At the DFT (PBEsol) level, Tl2SbBi (P4/mmm) shows a density of states within about 0.4 eV of the Fermi level of 0.529 states/eV per atom.
According to DFT (PBE), orthorhombic TaW(100) surface (Cmmm) (4.8 Å thick film) has a calculated band gap of 0.0 eV.
At the DFT (PBE) level, monoclinic Co2Fe2Mn(001) surface (C2/m) (13.6 Å thick film) shows a mean distance to the nearest neighbour of 2.419 Å, a distance between the film's outermost nuclei of 12.43 Å and a shortest distance between two atoms of 2.353 Å.
At the DFT (PBEsol) level, C40 NbSi2(0001) surface (P6_222) (6.6 Å thick film) shows a density of states within about 0.2 eV of the Fermi level of 0.887 states/eV per atom.
At the DFT (PBEsol) level, monoclinic Sn3Te2(010) surface (P2_1/m) (8.1 Å thick film) shows a work function of 4.4 eV.
According to DFT (PBE), monoclinic AlN3ScY (C2/c) has a volume of 12 Å³ per atom.
At the PET-OMAD-S (machine-learned potential) level, zirconium at the tantalum position in L12 Co3Ta (Pm-3m) (1-in-8 replacement) shows a substitution energy of 0.4 eV.
According to HSE06@PBE, a slab cut parallel to the (110) plane of CdTe (film thickness ~14 Å) has an ionization potential of 5.6 eV.
According to DFT-LDA, a neutral vacancy on the zirconium sublattice in NaCl-type AsZr (32 atoms/cell) has a mean outward shift of the defect site's first shell of neighbours of -0.108 Å and a largest shift of a host atom of 0.108 Å.
At the HSEsol level, a (100) film of In2NP (about 8 Å thick (on the ordered crystal's own axes)) shows an ionization potential of 5.9 eV.
According to PET-OMat-S (machine-learned potential), monoclinic Ba2PbS4Sn (P2_1) has a transverse speed of sound in a polycrystal of 1.681 km/s and an elastic Debye temperature of 176.2 K.
At the MACE-MPA-0+D3(BJ) (machine-learned potential) level, monoclinic C2KLaO6(010) surface (Cm) (5.2 Å thick film) shows a surface energy of 0.6 J/m².
According to r2SCAN meta-GGA, a neutral native aluminum interstitial in orthorhombic ordered Ba0.5Ca0.5Al2 (Pmmm) (24 atoms/cell) has a density of states within about 0.4 eV of the Fermi level of 0.461 states/eV per atom.
According to DFT (PBE), a neutral vacancy on the copper sublattice (8-fold site) in monoclinic Ag3Cu5O4 (P2/m) (24-atom supercell, elemental reference states) has a formation energy of 0.8 eV.
At the RPBE level, orthorhombic MnP(100) surface (Pnma) (7.7 Å thick film) shows a work function of 4.7 eV.
At the PBEsol+D3(BJ) level, a neutral P vacancy (next to 1 Ga and 3 In) in In2GaP3 (P3m1) (24-atom cell) shows a calculated gap between filled and empty levels of 0.000 eV.